Calculated properties

- β-Si3N4(10-10) with 4.5 NH2 and 4.5 NH per nm², etch step (*N)3Si(NH2) + HF(g) + H2O(g) → (*N)3SiF + H2O(g) + NH3(g) (HF replacing NH2, with H2O as the proton's relay), 1.32 nm² cell: r2SCAN+rVV10 (remark: this method missed its lab check on barriers; a better way to the gas may need less) effective barrier (largest energy rise from an earlier to a later state along the pathway, including desorption) 1.08 eV
- gas-phase formation of Ti(CH₃O)Cl₃ and HCl from TiCl₄ and CH₃OH by protonolysis: transition-state theory with Eckart tunneling on CCSD(T)//ωB97X-D3(BJ) (remark: the same calculation in ωB97M-V missed its lab check on rates; its basis overbinds saddles with such heavy atoms, so the barrier is probably too low) log₁₀[k_∞(400 °C)/(cm³ molec⁻¹ s⁻¹)] -15.5
- Ge, substitutional cobalt, at the measured lattice, charge 0, spin 1/2, about C3v symmetry, nucleus: Ge with 4 Ge at 2.45 to 2.47 Å, 3.97 Å from the atom with the most spin, mean of 6 alike: HSE06 (remark: may be spin-contaminated) spin density integrated over the atom's Voronoi cell -0.024 electrons, s contribution to the site's PAW-sphere spin magnetisation 0.001 electrons, N_p↑ − N_p↓ in the atom's PAW sphere -0.015 electrons, d-projected spin magnetization within the atom's PAW sphere -0.001 electrons
- anatase O₂Ti (I4₁/amd), cobalt at the titanium position, charge +2, spin 3/2, about C1 symmetry, nucleus: Co with 6 O at 1.76 to 1.93 Å, part of the defect and with the most spin: r2SCAN on HSE06 geometries (remark: not checked against measurements; a lower, rearranged state exists) quadrupolar coupling constant C_Q of ⁵⁹Co -69.0 MHz
- cuprite (Cu₂O), chlorine–sodium defect pair (Cl_O–Na_Cu), charge +1, atom: Cu with 2 O at 1.98 to 1.99 Å and 4 Cu at 2.38 to 2.58 Å, 2.6 Å from the defect: r2SCAN ΔSCF (remark: such values missed their lab check, which had only other elements) binding-energy shift of the Cu 2p photoemission peak from its position in the defect-free material 0.27 eV, initial-state term of ΔE_B(Cu 2p) (defective minus perfect crystal) -0.17 eV, final-state contribution to the Cu 2p core-level shift relative to the perfect crystal 0.44 eV
- Si_Al defect near the interface between amorphous Al₂O₃ and the amorphous SiO₂ beneath it, 4.9 Å into the amorphous Al2O3 from interface 2, at a site bonded to 5 O: TASK (remark: one site in one model; includes a wider rearrangement of the stack; involves a charge at which the stack's own anions bond to each other; the same calculation in HSE06 missed its lab check) effective correlation energy U for defect charge q = +2 -0.25 eV
- Si₃H₈* dissociation to SiH₃SiH₂SiH₂* and H* on N(CH₃)₂-precovered (3.7 nm⁻²), Si-terminated C54-TiSi₂(111), 1.36 nm² cell: harmonic transition-state theory on r2SCAN+rVV10//rev-vdW-DF2 (remark: the same calculation in rev-vdW-DF2 missed its lab check on clean surfaces' barriers; the surface itself rearranges; the layer rearranges into a higher form than its reference, and a lower one may exist; any barrier to entering the layer is left out) log₁₀ of the reaction probability per gas-surface collision at 300 °C, without blocking by the layer -10.7
- aqueous cleavage of the In-O bond of In(OH)2(H2O)-OGa(OH)2(H2O) (a cluster model of an oxide of In, Ga, Zn or Sn, such as IGZO or ITO) by H2O2 (keeping its O-O bond), 3 further explicit waters, etchant at 1 mol/L, a path on which the metal first binds the new group: ωB97M-V/SMD//B3LYP-D4 (remark: this method missed its lab check; the change with temperature is unreliable; the metal has fewer neighbors than in many solids, so may react far more easily than its film; the metal may hold too few waters; ωB97M-V's barriers on metals are below measured ones; forms with a further bridge, which can be much lower, were left out) effective activation Gibbs energy at 80 °C (maximum rise above the lowest preceding minimum, reactants included) 38.8 kJ/mol, log10 of the Eyring rate constant per bond (s⁻¹) at 80 °C and 1 M etchant 7.1
- restructured a-SiO₂ terminated by free OH after adsorption of 2.8 HCl molecules per nm², removal of one surface atom as H2O(g), 1.45 nm² cell: rev-vdW-DF2//r2SCAN+rVV10 (remark: not checked against measurements; a rebuilt layer, which a real surface needn't reach; an upper bound; one patch of a glass that a learned potential made) minimum removal energy over the sites sampled, any ligands coming from the surface 0.84 eV
- Ga-doped antipolar orthorhombic Pbca ZrO₂ with 6.25% Ga on the cation sites and 1.56% charge-compensating O vacancies on the O sites, clamped to the polar phase's (001) plane at -3% biaxial strain, in its own lowest orientation, one quasi-random Zr30Ga2O63 cell: r2SCAN+rVV10 effective coordination number of Ga 5.2, mean bond length at Ga sites 1.997 Å, effective coordination number of Zr 6.7, mean bond length at Zr sites 2.138 Å, effective coordination number of O 3.4, mean bond length at O sites 2.127 Å
- WSe2, recoiling W atom, 2H polytype, bonded to 6 Se, 150-atom cell at 0 K, at r2SCAN+rVV10's lattice, kicked along [-1 0.52 0.48 0.11], 36° from pointing at a bonded neighbour, on a line that passes 0.9 Å from the W atom 3.2 Å ahead, one trajectory after a recoil of 51.4 eV: r2SCAN (remark: not checked against measurements) trajectory's peak potential energy above that of the defect-free crystal 38.66 eV
- ZrO₂ in the polar orthorhombic Pca2_1 structure with N substituted on 3.12% and F on 3.12% of the anion sites, stress-free, Zr32O60N2F2 cell, uniform polarization reversal with oxygen crossing the cation planes, through Pbcm: PBEsol (remark: not checked against measurements) ferroelectric switching energy barrier 136.3 meV per formula unit, relative energy of the reversed state (initial state = 0, dopants not redistributed) 8.2 meV per formula unit, ferroelectric polarization P_s along c, half of the total reversal 2P_s 64.7 μC/cm2
- clean GaAs(110), reaction AsH3(g) → AsH2* + H* (dissociative adsorption; AsH2 goes to the Ga atom and H to the P atom) at two bonded surface atoms (bare Ga and bare P), 1.35 nm² cell: rev-vdW-DF2//r2SCAN+rVV10 (remark: r2SCAN+rVV10 missed its lab check on barriers; the saddle may be that of another motion) E_a from an intermediate 0.91 eV, transition-state energy relative to the separated reactants 0.23 eV, backward barrier from an intermediate 0.43 eV
- NbAl3 (I4/mmm), Si migration by the vacancy mechanism, on Al's site, paired with a vacancy of Al, rich limits set by the pure elements or spontaneous vacancies, ignoring other compounds: PBEsol on r2SCAN geometries (remark: the same calculation in r2SCAN missed its lab check; diffusion in real samples may be far faster) diffusion activation energy at the equilibrium vacancy concentration under Nb-rich conditions 2.49 eV, diffusion activation energy at the equilibrium vacancy concentration under Al-rich conditions 3.06 eV
- initially bare GaAs(110), after adsorbing 1.5 Br per nm², 1.35 nm² cell: r2SCAN+rVV10 ⟨q_Bader⟩, added Br, CN_As = 1 -0.37 e, average Br–As distance for added Br with 1 bonded As neighbours 2.363 Å
- gaseous Zr2(C8H13O3)2(OiPr)6 in the saturated vapor over solid Zr2(C8H13O3)2(OiPr)6 (C8H13O3 has SMILES CC([O-])=CC(=O)OC(C)(C)C), molecular crystal, space group P-1, 2 formula units per primitive cell: rev-vdW-DF2 (remark: this method missed its lab check on differences between like compounds; melting and decomposition are ignored; this method overstates metal-organics' vapor pressures, on average over tenfold; a very soft mode may overstate the entropy and pressure; this functional's sublimation energies depend on the pseudopotentials) mole fraction x at the 1 Torr vapor-pressure temperature 0.17
- otherwise H-covered Si(110), band of the bend of SiH bonded to two Cl and Ge (the lower in wavenumber of 2 such; one mode per cell) at the reacting site after the step SiHCl3(g) → SiHCl2* + Cl* (at two bonded surface atoms (bare Ge and bare Ge)), 1.3 nm² cell: PBEsol (remark: not checked against measurements; the product may have lower forms) infrared band strength per cell for out-of-plane polarisation 52 km/mol
- Co substituted on the Sc site at the Al₃Sc (L1₂) Σ3 (112)[1-10] symmetric tilt boundary, 0.61 solute atoms per nm²: r2SCAN shortest Co-Al contact 2.42 Å, increase in normal expansion over the pure, solute-free grain boundary -0.09 Å
- amorphous multicomponent oxide with In, Ga and Zn cations in a mole ratio of 2:3:1, O atom (bonded to 1 Ga and 2 Zn; 2.67 Å from the defect) at an O vacancy holding one H (charge +1; as H on metal; the missing O was bonded to 2 In and 1 Ga; nearest metals Ga at 1.9 Å, In at 1.9 Å, In at 2.5 Å, Ga at 2.9 Å and Zn at 3.0 Å): r2SCAN (remark: not checked against measurements; a learned potential made the glass; without the cell's charged background, about 0.2 eV higher per unit of positive charge; with the core hole its sign may differ) O 1s binding energy shift without final-state effects, relative to the O average in the defect-free film 0.14 eV, ΔE_B(O 1s, initial state) with respect to the same site in the defect-free cell 0.21 eV
- SnF₄(001) facet, reaction SnBr* + F* + SiBr4(g) → SnBr2* + SiFBr3(g) at a top Sn atom (originally bonded to 6 F), 1.65 nm² cell: HSE06-D3(BJ)//r2SCAN+rVV10 (remark: not checked against measurements; a state may be metastable) reaction energy for uptake of the ligand 0.01 eV
- α-In2Se3-type monolayer of Al2Se3 at the transition state of uniform reversal with its dipole like the polar form's, the polar form is taken with its fourfold metal below and sixfold above, in an applied vertical field D/ε0, positive upward, atoms held fixed: LDA (remark: not checked against measurements) energy relative to the polar phase under an electric field of -2 V/nm 75.18 meV per 5-atom cell, energy relative to the polar phase under an electric field of -1 V/nm 70.87 meV per 5-atom cell, energy relative to the polar phase under an electric field of -0.4 V/nm 68.32 meV per 5-atom cell, energy relative to the polar phase under an electric field of 0 V/nm 66.63 meV per 5-atom cell, energy relative to the polar phase under an electric field of 0.4 V/nm 64.95 meV per 5-atom cell, energy relative to the polar phase under an electric field of 1 V/nm 62.45 meV per 5-atom cell
- hydrogen-covered AlN(0001), neutral Y atom on Al's site, H on three top atoms in four, 1.00 nm² cell: RPBE//r2SCAN+rVV10 (remark: r2SCAN+rVV10 missed its lab check; includes a rearrangement of the surface) segregation energy from the fifth atomic layer to the top atomic layer (a covered site) (negative if favourable) -2.59 eV, segregation energy from the fifth atomic layer to the top atomic layer (a threefold site) (negative if favourable) -2.55 eV, segregation energy, L5 → L3, negative if favored 0.03 eV
- AlN, carbon at the aluminum position, charge 0, Cs symmetry, atom: the defect's C, with 3 N as neighbours: r2SCAN on-site force constant along the stiffest axis (all other atoms fixed) 31.5 eV/Å², intermediate principal value of the onsite force-constant tensor Φ_ii (all other atoms clamped) 30.4 eV/Å², minimum principal value of the onsite force-constant tensor Φ_ii (all other atoms clamped) 3.00 eV/Å²
- gaseous BiI2, name: bismuth diiodide: binary-encounter-Bethe (BEB) theory on G0W0 levels//ωB97X-D3(BJ) (remark: not checked against measurements) electron-impact total ionization cross section (TICS) at 8 eV 0.0204 Å², electron-impact total ionization cross section (TICS) at 10 eV 0.666 Å², electron-impact total ionization cross section (TICS) at 12 eV 2.90 Å², electron-impact total ionization cross section (TICS) at 15 eV 6.49 Å², electron-impact total ionization cross section (TICS) at 20 eV 10.7 Å², electron-impact total ionization cross section (TICS) at 30 eV 15.1 Å²
- amorphous indium zinc oxide with an atomic In:Zn ratio of 1:2, Zn atom (neighbours O at 1.92, 1.99 and 2.00 Å; H at 1.75 Å; nearest metal Zn at 3.02 Å; 1.75 Å from the defect) at an O vacancy holding two H (charge 0; as two H on metals; the missing O was bonded to 1 In and 3 Zn; nearest metals Zn at 1.9 Å, Zn at 2.0 Å, In at 2.1 Å, Zn at 2.7 Å and Zn at 2.9 Å): LAK on r2SCAN geometries (remark: such values missed their lab check; a learned potential made the glass) ⁶⁷Zn NMR quadrupolar coupling parameter C_Q 18.8 MHz, η (EFG) 0.58
- Si-C bond rupture in the SiF₃-CH₂F model cluster by F⁻(aq), representing a pristine or plasma-processed low-k film, 3 further explicit waters, etchant at 1 mol/L, associative path: PBE0-D3(BJ)/SMD//B3LYP-D4 (remark: this method missed its lab check) effective activation Gibbs energy at 25 °C (maximum rise above the lowest preceding minimum, reactants included) 117.1 kJ/mol, log10 of the Eyring rate constant per bond (s⁻¹) at 25 °C and 1 M etchant -7.7
- CuAu-I ordered InGaAs2 (P-4m2), C on As's site next to Sn on In's site, In and Ga in alternate (001) planes (the real alloy is mostly random), charge 0: r2SCAN (remark: such values missed their lab check; one k-point can split like atoms by about 0.3 eV) initial-state chemical shift of the arsenic 3d binding energy for one atom 3.2 Å from the centre of the defect, referenced to the perfect lattice 0.28 eV, As 3d binding-energy shift from the defect-free crystal in the initial-state approximation (average of 2 atoms 3.3 Å from the defect center) 0.28 eV, As 3d binding-energy shift from the defect-free crystal in the initial-state approximation (average of 2 atoms 4.1 Å from the defect center) -0.06 eV, As 3d binding-energy shift from the defect-free crystal in the initial-state approximation (average of 2 atoms 4.2 Å from the defect center) -0.08 eV, As 3d binding-energy shift from the defect-free crystal in the initial-state approximation (average of 2 atoms 4.9 Å from the defect center) -0.07 eV, initial-state chemical shift of the arsenic 3d binding energy for one atom 5.0 Å from the centre of the defect, referenced to the perfect lattice -0.05 eV
- amorphous InGaZnO4, In atom (with a share of the trapped electrons; neighbours O at 2.13, 2.26, 2.32, 2.33 and 2.60 Å; nearest metal In at 2.93 Å; 2.01 Å from the defect) at an O vacancy with one H 4.2 Å away (charge -1; as H on metal; the missing O was bonded to 2 In, 1 Ga and 1 Zn; the metals nearest to the vacant site are In at 1.6 Å, In at 2.0 Å, Zn at 2.2 Å, Ga at 3.3 Å and Ga at 3.4 Å): r2SCAN (remark: such values missed their lab check, which had only other elements; a learned potential made the glass; metals trap two of the electrons, and in HSE06 such forms are almost never as stable as charge +1) ¹¹⁵In quadrupolar coupling constant C_Q -271 MHz, η (EFG) 0.82
- amorphous In-Ga oxide (In:Ga = 1:5), O atom (bonded to 1 In and 2 Ga; 3.82 Å from the defect) at interstitial H (charge -1; as H on metal; nearest metals Ga at 1.5 Å, Ga at 2.3 Å, Ga at 2.9 Å, Ga at 3.3 Å and In at 3.4 Å): r2SCAN (remark: not checked against measurements; a learned potential made the glass; usually not the lowest form at this charge; without the cell's charged background, about 0.2 eV higher per unit of positive charge; with the core hole its sign may differ) O 1s binding energy shift without final-state effects, relative to the O average in the defect-free film 0.38 eV, ΔE_B(O 1s, initial state) with respect to the same site in the defect-free cell 0.09 eV
- amorphous indium gallium oxide with an atomic In:Ga ratio of 1:2, O atom (bonded to 3 Ga; 1.90 Å from the defect) at an O vacancy holding one H (charge -1; as H on metal; the missing O was bonded to 1 In and 3 Ga; nearest metals Ga at 1.7 Å, Ga at 1.9 Å, Ga at 2.2 Å, In at 2.5 Å and Ga at 3.4 Å): HSE06 on r2SCAN geometries (remark: such values missed their lab check; a learned potential made the glass; it may ionize in a larger cell; metals trap two of the electrons, and in HSE06 such forms are almost never as stable as charge +1) C_Q(¹⁷O) 5.89 MHz
- CH₃CHCH₂/IrSi(011) (b < a < c setting, Si-terminated) with 15.3 Si/nm² preadsorbed, 1.57 nm² cell: optB88-vdW//rev-vdW-DF2 (remark: the same calculation in rev-vdW-DF2 missed its lab check on clean surfaces; the surface itself rearranges; the layer is metastable) adsorption energy (negative values indicate binding) -1.85 eV, change in E_ads with respect to the pristine surface (positive = less strongly bound) -0.75 eV
- m-HfO₂, silicon–copper defect pair (Si_Hf–Cuᵢ), charge 0, spin 1/2, about C1 symmetry, nucleus: Hf with 7 O at 2.04 to 2.24 Å, 5.13 Å from the atom with the most spin: DD-PBE0 on HSE06 geometries spin density integrated over the atom's Voronoi cell 0.005 electrons